Computed values

When a W dopant on a Ga site in zinc-blende GaAs (charge +1, spin 1, about Td symmetry, nucleus: As with 4 Ga at 2.45 to 2.46 Å, 4.72 Å from the atom with the most spin, mean of 12 alike) is calculated with r²SCAN on HSE06 geometries (remark: the isotropic part lacks core polarization; in a test radical the isotropic part was over 25% off the all-electron value), the isotropic part of the ⁷⁵As hyperfine interaction is 2.48 MHz and the ⁷⁵As anisotropic hyperfine constant b (A∥ = a + 2b) is 0.44 MHz.